compound  system  theory  remark  initial-state O 1s binding-energy shift (relative to its element's mean in the defect-free film) [eV]  initial-state O 1s binding-energy shift (relative to the same atom without the defect) [eV]
InGaZnO$_4$ (amorphous, quench rate = 3 K/ps)  O atom (bonded to 2 Ga and 1 Zn; 2.67 Å from the defect) at interstitial H (charge +1; as a hydroxyl; nearest metals Zn at 2.3 Å, Ga at 2.4 Å, Zn at 2.4 Å, In at 2.6 Å and Zn at 2.7 Å)  r2SCAN  not checked against measurements; a learned potential made the glass; without the cell's charged background, about 0.2 eV higher per unit of positive charge; with the core hole its sign may differ  -0.43  -0.05